the gas-phase ligand exchange InCl3 + GeH4 → InHCl2 + GeH3Cl
functional: transition-state theory with Eckart tunneling on r²SCAN-D4//ωB97X-D3(BJ)
remark: not checked against measurements
log10 of the bimolecular rate constant in cm³/(molecule·s) at 100 °C (high-pressure limit): -23.6
log10 of the bimolecular rate constant in cm³/(molecule·s) at 200 °C (high-pressure limit): -21.3
log10 of the bimolecular rate constant in cm³/(molecule·s) at 300 °C (high-pressure limit): -19.7
log10 of the bimolecular rate constant in cm³/(molecule·s) at 400 °C (high-pressure limit): -18.6

Ti_4 cluster on β-Si3N4(10-10) with 4.5 NH2 and 4.5 NH groups per nm², most stable structure located, not reacted with the substrate
functional: r²SCAN+rVV10
remark: this method missed its lab check; rests on an intact structure that is metastable against reacting with the surface
E/atom above the bulk metal: 2.06 eV
mean adsorption energy per atom relative to free atoms (positive = exothermic): 2.81 eV
energy required to break up into separate 2- and 2-atom clusters on the surface: 3.49 eV

ferroelectric lithium tantalate (R3c), Na replacing Ta
functional: DD-RSH-CAM
trap level E_t − E_v (0/4-): 2.76 eV
trap depth E_c − E_t (0/4-): 3.78 eV

4H-silicon carbide, complex of Al replacing Si and H at an interstitial site, 4H, q = 0, Si site (4 × C at 1.88–1.89 Å)
functional: r2SCAN
remark: such values missed their lab check
C 1s E_B(defective) − E_B(pristine) in the initial-state picture for an atom 1.7 Å from the defect centre: 0.56 eV
C 1s E_B(defective) − E_B(pristine) in the initial-state picture for an atom 1.9 Å from the defect centre: -0.41 eV
initial-state C 1s BE shift vs. the perfect crystal (avg. of 2 atoms, 2.3 Å from defect center): -0.55 eV
initial-state Si 2p BE shift vs. the perfect crystal (avg. of 2 atoms, 2.8 Å from defect center): 0.05 eV
initial-state Si 2p BE shift vs. the perfect crystal (avg. of 2 atoms, 2.9 Å from defect center): -0.06 eV
Si 2p E_B(defective) − E_B(pristine) in the initial-state picture for an atom 3.0 Å from the defect centre: 0.23 eV

the reaction CH3C(CH2)C(CH3)CH3* → dmbd* + H* on Al/Ru-terminated RuAl(110), dmbd: 2,3-dimethylbutadiene
functional: rev-vdW-DF2
d_TS(C-H), breaking bond: 1.35 Å
modulus of the imaginary harmonic frequency of the transition structure on a rigid slab: 341 cm^-1
net QTAIM charge on the adsorbate in the transition state: -0.39 e
ZPE correction to the forward barrier: -0.07 eV

F-modified a-InGaZnO4 (O → 2 F, 7.7 per nm²), initially bare, recoil ejection of InF from the surface, kick along the outward normal to the group InF as a whole with ligands that it shared with its neighbours, which has 2 In-O, 3 In-F and 1 F-Zn bonds to the surface and whose In lies 1.78 Å below the highest atom, 1.16 nm² cell at 0 K
functional: r²SCAN molecular dynamics
remark: not checked against measurements; may be off, as the trajectory didn't conserve energy well; it passes close to another atom; a learned potential made the glass; the threshold for a recoil of one of its atoms alone could be quite different
threshold recoil energy for ejection of In as InF3: 9.26 eV

ordered Hf0.5Zr0.5O2 (Pc), complex of F replacing O and W replacing Hf, polar orthorhombic phase, Hf and Zr in alternate (001) planes, charge +1, spin 1, on the O site with 2 Hf and 1 Zr at a mean 2.11 Å, about C1 symmetry, nucleus: Hf with 7 O at 2.03 to 2.24 Å, 3.42 Å from the atom with the most spin
functional: HSE06
remark: hardly checked against measurements for such a metal; the isotropic part lacks core polarization
Hf-177 isotropic HFCC: 9.25 MHz
axial part (A∥ − A_iso)/2 of the ¹⁷⁷Hf hyperfine tensor: 0.44 MHz

free-standing rutile (P42/mnm) TiO2(001) slab with 10 cation layers, 2×2 cell, 3 O replaced by 2 N, done 2 times on each face per 84 Å²
functional: one-shot HSE06 on r²SCAN+rVV10 orbitals and geometries
remark: not checked against measurements; these methods wrongly put other TiO2 phases below rutile
ΔE_f with respect to the bulk rutile (P42/mnm) phase and free NH3 and H2O at 0 K: 787.8 meV per cation

alpha-quartz silicon dioxide, complex of F replacing O and Sn replacing Si, total magnetic moment 1 μB for q = 0 and 0 μB for q = -1, metastable configuration at q = -1
functional: r2SCAN
remark: it has rearranged away from the named sites; such values missed their lab check
spectral width of the emission at T = 0 K (e⁻ capture, initial q = 0): 0.54 eV
FWHM at 0 K of the luminescence from hole capture by a centre of charge -1: 0.54 eV

amorphous multicomponent oxide with In, Ga and Zn cations in a mole ratio of 1:4:1, Zn atom (neighbours O at 1.88, 1.93, 2.07 and 2.08 Å; nearest metal Ga at 2.85 Å; 2.22 Å from the defect) at an O vacancy (charge +2; the missing O was bonded to 1 In, 2 Ga and 1 Zn; nearest metals Ga at 1.9 Å, Zn at 2.2 Å, In at 2.3 Å, Ga at 2.4 Å and Ga at 3.5 Å)
functional: HSE06 ΔSCF on r²SCAN geometries
remark: not checked against measurements; a learned potential made the glass; includes a lasting rearrangement of the glass; without the cell's charged background, about 0.2 eV higher per unit of positive charge
Zn 2p BE shift vs. mean Zn BE of the defect-free film: 0.16 eV

hafnium mononitride (HfN) (Fm-3m), unsupported 0.23-nm-thick nanosheet with (100) faces, made, number of atomic layers N = 1
functional: PBEsol + non-self-consistent spin-orbit coupling on rescaled r²SCAN geometries
remark: functionals differ widely on its moments
density of states at the Fermi level: 0.791 states/(eV atom)

indium zinc oxide (amorphous, 5 In per 1 Zn), O atom (bonded to 4 In; 2.75 Å from the defect) at an O vacancy holding two H (charge 0; as two H on metals; the missing O was bonded to 2 In and 1 Zn; nearest metals Zn at 1.9 Å, In at 2.2 Å, In at 2.4 Å, Zn at 3.2 Å and In at 3.4 Å)
functional: r2SCAN
remark: not checked against measurements; a learned potential made the glass; the structure isn't a minimum in HSE06; with the core hole its sign may differ
initial-state contribution to the O 1s binding energy shift from the average over O atoms in the defect-free film: 0.21 eV
initial-state oxygen 1s core-electron binding energy minus that of the same atom without the defect: 0.15 eV

rock-salt magnesia, complex of B replacing Mg and a missing Mg atom, charge -1, atom: B with 3 O at 1.39 to 1.46 Å and 2 Mg at 2.39 Å, part of the defect
functional: HSE06 ΔSCF on r²SCAN geometries
remark: such values missed their lab check, which had only other elements
B 1s XPS chemical shift vs. B on the Mg site (q = +1): -1.25 eV

a single C adatom on Au(111)
functional: r²SCAN+rVV10
nearest-neighbor Au distance at the lowest-energy site: 1.99 Å
z_ad − z_top(clean) at the lowest-energy site: 0.81 Å
Bader charge at the preferred adsorption site: -0.29 e
magnitude of the adatom's Hirshfeld magnetic moment (spin only) at the lowest-energy site: 0.00 μB
ΔE(hcp − fcc): 0.050 eV

indium gallium oxide (amorphous, 1 In per 2 Ga), O atom (bonded to 1 In and 2 Ga; 2.80 Å from the defect) at an O vacancy (charge 0; the missing O was bonded to 3 Ga; nearest metals Ga at 1.6 Å, Ga at 2.0 Å, Ga at 2.1 Å, In at 3.3 Å and Ga at 3.4 Å)
functional: HSE06 on r²SCAN geometries
remark: such values missed their lab check; a learned potential made the glass; includes a lasting rearrangement of the glass
nuclear quadrupole coupling constant C_Q of ¹⁷O: 4.83 MHz

hydroxylated m-ZrO2(001) with 7.5 bridging OH/nm², band of the O-H stretch of weakly hydrogen-bonded OH bonded to two Zr (one mode per cell) at the reacting site after the step O-H* + MoO2Cl2 → O-MoO2Cl* + HCl, cell area 1.1 nm²
functional: PBEsol
remark: not checked against measurements; the product may have lower forms; rough, from few k-points
in-plane infrared intensity I_x + I_y per cell: 360 km/mol

Rh2Si (Pnma), interstitial N next to a vacancy of Rh, vacancy on the 4c Rh site whose nearest neighbor is Si at 2.47 Å
functional: RPBE + defect scattering theory
remark: not checked against measurements
Tr(Δρ_0)/(3c) (c → 0): 52.8 μΩ cm per at.%

interstitial H in amorphous In-Sn-Zn oxide (In:Sn:Zn = 4:1:1)
functional: DD-PBE0
remark: a learned potential made the glass; not checked against measurements; some of its traps are shallow in r2SCAN, and may ionise in a larger cell
σ of ε(+1/-1) over sites: 0.25 eV
standard deviation among sites of the charge-state transition level (+1/-1), after any energetically downhill hop in either charge state: 0.26 eV

clean Ag(111), ordered monolayer of the carboxylic acid C13H10O2 (R-COOH → RCOO* + ½ H2, R = biphenyl-4-yl)
functional: optB88-vdW on rev-vdW-DF2 geometries
remark: this kind of calculation missed its lab check
molecular areal density of lowest energy per molecule (candidates 3.47, 3.97 and 4.63): 4.63 molecules/nm²

alpha-bismuth(III) selenide, Sn replacing Bi
functional: HSE06
minimum Sn–Se interatomic distance in charge state +1: 2.68 Å
displacement of Sn from the lattice site in charge state +1: 0.17 Å
minimum Sn–Se interatomic distance in charge state -1: 2.87 Å
displacement of Sn from the lattice site in charge state -1: 0.03 Å

amorphous multicomponent oxide with In, Ga and Zn cations in a mole ratio of 2:3:1, O atom (bonded to 1 In and 2 Ga; 2.86 Å from the defect) at interstitial H (charge -1; as a hydroxyl; nearest metals Zn at 2.4 Å, In at 2.5 Å, In at 2.5 Å, Ga at 2.7 Å and Ga at 2.7 Å)
functional: HSE06 on r²SCAN geometries
remark: such values missed their lab check; a learned potential made the glass; metals trap two of the electrons, and in HSE06 such forms are almost never as stable as charge +1
nuclear quadrupole coupling constant C_Q of ¹⁷O: 5.71 MHz

initially bare monoclinic HfO2(-111), then modified (O replaced by 2 Br: 3.1 per nm²), recoil ejection of HfBr from the surface, kick along the outward normal to the group HfBr as a whole with ligands that it shared with its neighbours, which has 4 Hf-O, 1 Hf-Br and 1 Br-Hf bonds to the surface and whose Hf lies 2.50 Å below the highest atom, 1.31 nm² cell at 0 K
functional: r²SCAN molecular dynamics
remark: not checked against measurements
estimated final outward KE of escaped HfBrO2 following a recoil of 27.44 eV: 2.63 eV

alpha-quartz GeO2 (P3121), P on Ge's site next to a vacancy of O, charge -1, atom: P with 4 O at 1.48 to 1.59 Å, part of the defect
functional: r²SCAN ΔSCF
remark: such values missed their lab check, which had only other elements
P 2p XPS chemical shift vs. P on the Ge site (q = +1): -2.19 eV
initial-state P 2p binding-energy shift with respect to the P_Ge defect with charge +1: -2.14 eV
final-state relaxation contribution to the P 2p BE shift (reference: P on the Ge sublattice at charge +1): -0.05 eV

platinum (Pt) (Fm-3m), He interstitial migration
functional: r2SCAN
remark: not checked against measurements; run without spin, though r2SCAN would give the crystal moments; in at least one functional the barrier is too small to resolve
activation barrier for 3D migration neglecting zero-point vibrational energy: 0.02 eV
3D migration energy barrier E_m with zero-point correction: -0.01 eV

the transition state of the gas-phase ligand exchange Al(CH3)2Cl + SnCl4 → Al(CH3)Cl2 + Sn(CH3)Cl3, singlet path
functional: ωB97X-D3(BJ)
r_Sn–C (forming bond): 2.72 Å
Mayer bond order of the forming Sn-C bond: 0.31

interstitial O near the interface of amorphous SiO2 on amorphous InGaZnO4 (model 2), 4.0 Å into the amorphous InGaZnO4 from interface 2, bonded to 2 In + 1 Zn at charge +1, bonded to 2 In + 1 Zn at charge -2, Fermi level at the VBM of amorphous InGaZnO4, against O2 molecules
functional: HISS
remark: one site in one model; the defect moves or rebonds away from this site; not checked against measurements
formation energy (q = +1): -1.15 eV
formation energy (q = 0): 0.52 eV

cubic BAs (F-43m), Sb on B's site, net spin 1 μB at charge +1 and 0 μB at charge 0
functional: HSE06
remark: such values missed their lab check
ΔE_rel at q = +1, initial geometry q = 0: 0.28 eV
electron–phonon coupling strength (Huang–Rhys factor) in charge state +1, from the geometry of charge state 0: 26
accepting-mode phonon energy ħΩ for charge state +1, along the +1/0 configuration coordinate: 11 meV
ΔE_rel at q = 0, initial geometry q = +1: 0.13 eV
electron–phonon coupling strength (Huang–Rhys factor) in charge state 0, from the geometry of charge state +1: 11
accepting-mode phonon energy ħΩ for charge state 0, along the +1/0 configuration coordinate: 12 meV

indium gallium oxide (amorphous, 2 In per 1 Ga), In atom (bonded to 5 O and 1 H; to 6 O without the defect; 2.07 Å from the defect) at interstitial H (charge -1; as H on metal; nearest metals Ga at 1.6 Å, In at 2.1 Å, In at 2.6 Å, In at 3.2 Å and In at 3.5 Å)
functional: r2SCAN
remark: not checked against measurements; a learned potential made the glass; usually not the lowest form at this charge; without the cell's charged background, about 0.2 eV higher per unit of positive charge; with the core hole its sign may differ
initial-state contribution to the In 1s binding energy shift from the average over In atoms in the defect-free film: 0.24 eV
initial-state indium 1s core-electron binding energy minus that of the same atom without the defect: -0.26 eV

dissociation of adsorbed P(CH3)3 into adsorbed P(CH3)2 and CH3 on Al/Cu-terminated η2-CuAl(001) (axis setting b < c < a)
functional: harmonic transition-state theory on RPBE//rev-vdW-DF2
base-10 logarithm of the forward reaction rate constant in s⁻¹ at 200 °C: -5.6
base-10 logarithm of the forward reaction rate constant in s⁻¹ at 300 °C: -2.2
base-10 logarithm of the forward reaction rate constant in s⁻¹ at 400 °C: 0.2
base-10 logarithm of the per-site reverse rate constant in s⁻¹ at 300 °C and unit coverages: -8.1
log10 of the reactive sticking coefficient at 300 °C: -13.7

cobalt aluminide (CoAl) (Pm-3m), under uniaxial tension along [100], all other stress components relaxed
functional: r2SCAN
remark: run without spin, though a magnetic state lies lower at the highest stress; past the first instability in r2SCAN
lateral strain ε_lat normal to the plane containing the load axis and [010] at 27.5% longitudinal tensile strain: -7.6 %
lateral strain ε_lat normal to the plane containing the load axis and [010] at 30% longitudinal tensile strain: -8.1 %
lateral strain ε_lat normal to the plane containing the load axis and [010] at 32.5% longitudinal tensile strain: -8.6 %
lateral strain ε_lat normal to the plane containing the load axis and [010] at 35% longitudinal tensile strain: -8.9 %
lateral strain ε_lat normal to the plane containing the load axis and [010] at 37.5% longitudinal tensile strain: -9.3 %
lateral strain ε_lat normal to the plane containing the load axis and [010] at 40% longitudinal tensile strain: -9.6 %

O-vacancy defect near the interface between HfO2 and Si(001), 2.7 Å into the amorphous HfO2 from interface 1, the upper (001) face of Si against HfO2, total charge 0, reaction: the O vacancy + H2 → 2 H on its cations
functional: r2SCAN
remark: one path at one site in one model; the H2 is bound to the site; not checked against measurements
ΔE_FS vs. neutral site + H2(g): -1.52 eV

adsorbate-free NiAl(110), ordered monolayer of the thiol C12H23F3S (R-SH → RS* + ½ H2, R = 12,12,12-trifluorododecyl), 2.89 molecules per square nanometre, with 1 in the computational cell
functional: rev-vdW-DF2
count of tail torsion angles in the gauche state: 0 per cell
mean molecule–substrate bond count: 2 per molecule
adsorbate–substrate bond distance r(S–Ni): 2.28 Å
adsorbate–substrate bond distance r(S–Al): 2.37 Å